HfO2 (amorphous, initially bare) after HBr adsorption to a surface coverage of 0.8 per square nanometer, reaction HBr(g) → HBr(surface, split or whole), cell area 1.20 nm²; HSE06//r²SCAN+rVV10 (remark: not checked against measurements; one patch of a glass that a learned potential made); cumulative average reaction energy up to this coverage, starting from zero: -2.47 eV
4H-SiC(0001), with one H on each top Si atom, after adsorbing 4.1 HF per nm², reaction HF(g) → HF(surface, split or whole), cell area 0.98 nm²; rev-vdW-DF2//r²SCAN+rVV10 (remark: r2SCAN+rVV10 missed its lab check on metals; a rebuilt layer, which a real surface needn't reach; on the hexagonally stacked one of this polytype's two terraces); cumulative average reaction energy up to this coverage, starting from zero: -0.92 eV; ΔE_r averaged over the coverage interval starting at 3.1 nm⁻² and ending at this coverage: -0.99 eV
N-covered Al(110) at a coverage of 6.7 N atoms/nm², starting from the clean surface, reaction 1/2 N2(g) → N(surface), cell area 0.90 nm²; r²SCAN+rVV10 (remark: this method missed its lab check; a rebuilt layer, which a real surface needn't reach); cumulative average reaction energy up to this coverage, starting from zero: -1.93 eV; ΔE_r averaged over the coverage interval starting at 4.4 nm⁻² and ending at this coverage: -2.29 eV
Br-covered Ag(100) at a coverage of 12.0 Br atoms/nm², starting from the clean surface, reaction 1/2 Br2(g) → Br(surface), cell area 1.33 nm²; r²SCAN+rVV10 (remark: this method missed its lab check; a rebuilt layer, which a real surface needn't reach); cumulative average reaction energy up to this coverage, starting from zero: -1.50 eV; ΔE_r averaged over the coverage interval starting at 9.0 nm⁻² and ending at this coverage: -1.24 eV
rearranged form of α-cristobalite SiO2(101) with NH2, after replacing 4.9 NH2 per nm² by Cl, reaction NH2(surface) + 1/2 Cl2(g) → Cl(surface) + 1/2 N2(g) + H2(g), cell area 1.63 nm²; r²SCAN+rVV10 (remark: not checked against measurements; the surface is metastable, as it has a lower form); cumulative average reaction energy up to this coverage, starting from zero: -0.24 eV
H-covered Ni(110) at a coverage of 5.9 H atoms/nm², starting from the clean surface, reaction H(g) → H(surface), cell area 0.68 nm²; rev-vdW-DF2//r²SCAN+rVV10 (remark: r2SCAN+rVV10 missed its lab check; its electronic state is in doubt); cumulative average reaction energy up to this coverage, starting from zero: -2.87 eV
initially clean MgO(100) with 5.7 adsorbed HF molecules per nm², reaction HF(g) → HF(surface, split or whole), cell area 1.41 nm²; rev-vdW-DF2//r²SCAN+rVV10 (remark: not checked against measurements; a rebuilt layer, which a real surface needn't reach); cumulative average reaction energy up to this coverage, starting from zero: -1.75 eV; ΔE_r averaged over the coverage interval starting at 2.8 nm⁻² and ending at this coverage: -2.09 eV
restructured clean β-Ga2O3(010) after O-to-Cl exchange of 7.3 O nm⁻² at 2 Cl per O removed, reaction O(surface) + Cl2(g) → 2 Cl(surface) + 1/2 O2(g), cell area 1.37 nm²; r²SCAN+rVV10 (remark: not checked against measurements; a rebuilt layer, which a real surface needn't reach); cumulative average reaction energy up to this coverage, starting from zero: -0.98 eV
rearranged model of NH2- and NH-bearing amorphous Si3N4 with Cl replacing NH2 at an areal density of 3.4 nm⁻², reaction NH2(surface) + 1/2 Cl2(g) → Cl(surface) + 1/2 N2(g) + H2(g), cell area 1.16 nm²; rev-vdW-DF2//r²SCAN+rVV10 (remark: not checked against measurements; a rebuilt layer, which a real surface needn't reach; its edge-sharing tetrahedra may be unusually reactive; one patch of a glass that a learned potential made); cumulative average reaction energy up to this coverage, starting from zero: -0.40 eV
O-covered Pt(111) at a coverage of 30.0 O atoms/nm², starting from the clean surface, reaction 1/2 O2(g) → O(surface), cell area 0.80 nm²; r²SCAN+rVV10 (remark: this method missed its lab check; a rebuilt layer, which a real surface needn't reach; r2SCAN+rVV10's magnetism here may be an artefact); cumulative average reaction energy up to this coverage, starting from zero: -0.89 eV; ΔE_r averaged over the coverage interval starting at 22.5 nm⁻² and ending at this coverage: -0.99 eV
restructured hydroxylated hexagonal La2O3(0001) carrying OH, following ligand exchange of 7.5 OH nm⁻² for Br, reaction OH(surface) + 1/2 Br2(g) → Br(surface) + 1/2 O2(g) + 1/2 H2(g), cell area 1.20 nm²; rev-vdW-DF2//r²SCAN+rVV10 (remark: not checked against measurements; a rebuilt layer, which a real surface needn't reach); cumulative average reaction energy up to this coverage, starting from zero: 1.23 eV
initially bare amorphous InGaZnO4, after replacing 0.9 O per nm² by 2 Br each, reaction O(surface) + Br2(g) → 2 Br(surface) + 1/2 O2(g), 1.16 nm² cell; r²SCAN+rVV10 (remark: not checked against measurements; one patch of a glass that a learned potential made); cumulative average reaction energy up to this coverage, starting from zero: -2.01 eV
Si(100)-(2×1):H (one H on each dimer atom) with 3.4 H per nm² replaced by I, reaction H(surface) + 1/2 I2(g) → I(surface) + 1/2 H2(g), cell area 1.18 nm²; RPBE//r²SCAN+rVV10 (remark: r2SCAN+rVV10 missed its lab check on metals); cumulative average reaction energy up to this coverage, starting from zero: -0.70 eV
O-covered Cu(110) at a coverage of 2.8 O atoms/nm², starting from the clean surface, reaction H2O(g) → O(surface) + H2(g), cell area 0.72 nm²; rev-vdW-DF2//r²SCAN+rVV10 (remark: r2SCAN+rVV10 missed its lab check; a rebuilt layer, which a real surface needn't reach); cumulative average reaction energy up to this coverage, starting from zero: 0.60 eV
initially bare AlN(10-10), after replacing 6.5 N per nm² by 3 F each, reaction N(surface) + 3 HF(g) → 3 F(surface) + NH3(g), cell area 0.93 nm²; rev-vdW-DF2//r²SCAN+rVV10 (remark: not checked against measurements; a rebuilt layer, which a real surface needn't reach); cumulative average reaction energy up to this coverage, starting from zero: -4.76 eV; ΔE_r averaged over the coverage interval starting at 4.3 nm⁻² and ending at this coverage: -3.85 eV
initially bare CoSi2(111), ending in a Si-Co-Si trilayer, after adsorbing 0.9 H per nm², reaction 1/2 H2(g) → H(surface), 1.10 nm² cell; rev-vdW-DF2//r²SCAN+rVV10 (remark: not checked against measurements); cumulative average reaction energy up to this coverage, starting from zero: -0.48 eV
initially clean α-Al2O3(0001) surface with 0.7 O atoms per nm² each replaced by 2 Cl, reaction O(surface) + Cl2(g) → 2 Cl(surface) + 1/2 O2(g), cell area 1.37 nm²; rev-vdW-DF2//r²SCAN+rVV10 (remark: not checked against measurements); cumulative average reaction energy up to this coverage, starting from zero: -0.99 eV
initially bare Ir(111), after adsorbing 1.3 F per nm², reaction 1/2 F2(g) → F(surface), 0.76 nm² cell; rev-vdW-DF2//r²SCAN+rVV10 (remark: r2SCAN+rVV10 missed its lab check); cumulative average reaction energy up to this coverage, starting from zero: -2.45 eV
F-covered Ru(0001) at a coverage of 15.9 F atoms/nm², starting from the clean surface, reaction 1/2 F2(g) → F(surface), cell area 0.76 nm²; r²SCAN+rVV10 (remark: this method missed its lab check); cumulative average reaction energy up to this coverage, starting from zero: -2.93 eV; ΔE_r averaged over the coverage interval starting at 11.9 nm⁻² and ending at this coverage: -2.23 eV
anatase TiO2(101) following replacement of oxygen by bromine on the bare surface, 5.2 O/nm² removed and 2 Br added per O, reaction O(surface) + 2 HBr(g) → 2 Br(surface) + H2O(g), cell area 1.16 nm²; HSE06//r²SCAN+rVV10 (remark: not checked against measurements; a rebuilt layer, which a real surface needn't reach); cumulative average reaction energy up to this coverage, starting from zero: -0.14 eV; ΔE_r averaged over the coverage interval starting at 3.4 nm⁻² and ending at this coverage: 0.59 eV
initially clean wurtzite ZnO(10-10) surface after adsorption of 1.5 HF molecules per nm², reaction HF(g) → HF(surface, split or whole), cell area 1.34 nm²; rev-vdW-DF2//r²SCAN+rVV10 (remark: not checked against measurements); cumulative average reaction energy up to this coverage, starting from zero: -1.58 eV; ΔE_r averaged over the coverage interval starting at 0.7 nm⁻² and ending at this coverage: -1.83 eV
initially bare W(110), after adsorbing 14.2 H per nm², reaction H(g) → H(surface), 0.85 nm² cell; RPBE//r²SCAN+rVV10 (remark: r2SCAN+rVV10 missed its lab check); cumulative average reaction energy up to this coverage, starting from zero: -2.86 eV
monolayer MoS2, after adsorbing 8.6 Cl per nm², reaction Cl(g) → Cl(surface), 1.40 nm² cell; HSE06//r²SCAN+rVV10 (remark: not checked against measurements; a rebuilt layer, which a real surface needn't reach); cumulative average reaction energy up to this coverage, starting from zero: -0.94 eV
N-covered Mo(110) at a coverage of 4.8 N atoms/nm², starting from the clean surface, reaction 1/2 N2(g) → N(surface), cell area 0.84 nm²; rev-vdW-DF2//r²SCAN+rVV10 (remark: r2SCAN+rVV10 missed its lab check); cumulative average reaction energy up to this coverage, starting from zero: -1.87 eV; ΔE_r averaged over the coverage interval starting at 3.6 nm⁻² and ending at this coverage: -1.85 eV